First-principles data

Q: What does r2SCAN+rVV10 give for tetragonal SnYTe in #129?
A: The yttrium electric field gradient (V_zz) is 0.65 ×10²¹ V/m², the η_Q(Y) is 0.00, the tin electric field gradient (V_zz) is -20.3 ×10²¹ V/m², the η_Q(Sn) is 0.00, the tellurium electric field gradient (V_zz) is -2.62 ×10²¹ V/m² and the η_Q(Te) is 0.00.

Q: What does r²SCAN give for Y2Cu2Ag in Cmmm?
A: The yttrium electric field gradient (V_zz) is 1.21 ×10²¹ V/m², the η_Q(Y) is 0.28, the copper electric field gradient (V_zz) is 5.60 ×10²¹ V/m², the η_Q(Cu) is 0.47, the abs(C_Q) for Cu is 29.8 MHz and the highest pure quadrupole resonance frequency of copper is 15.4 MHz.

Task: estimate the r²SCAN result for FrSeO2F in P21/m.
Answer: francium electric field gradient (V_zz) -4.58 ×10²¹ V/m², η_Q(Fr) 0.75, selenium electric field gradient (V_zz) -39.1 ×10²¹ V/m², η_Q(Se) 0.84, oxygen electric field gradient (V_zz) 12.3 ×10²¹ V/m² and η_Q(O) 0.48

Task: estimate the r²SCAN result for Sc4Ni3Al16 in P4/mmm.
Answer: scandium electric field gradient (V_zz) 1.41 ×10²¹ V/m², η_Q(Sc) 0.76, abs(C_Q) for Sc 7.48 MHz and highest pure quadrupole resonance frequency of scandium 1.50 MHz